Calculated properties

NbTa2O6 (P-3m1) was studied in CHGNet 0.3.0 (machine-learned potential), where its V/N equals 10.6 Å3/atom.